First-principles data

formula & symmetry & system & functional & remark & surface energy γ [J/m^2] \\
\hline
GeNa$_2$O$_4$Zn & C222$_1$, #20 & (110) slab, film thickness 10.9 Å & PBEsol+D3 & doubtful: it includes the strain energy of another functional's geometry & 0.7 \\
PbCl2-type S$_2$Th & - & (001) slab, film thickness 4.3 Å & PET-MAD-S 1.6+D3(BJ) (machine-learned potential) & - & 0.5 \\
Ag2Ni3Sn2 & Cm & (010) surface, 8.0 Å film & DFT (LDA) & doubtful: it includes the strain energy of another functional's geometry & 1.3 \\
orthorhombic GeNi & Pnma, #62 & (001) slab, film thickness 8.6 Å & DFT-PBEsol & - & 1.7 \\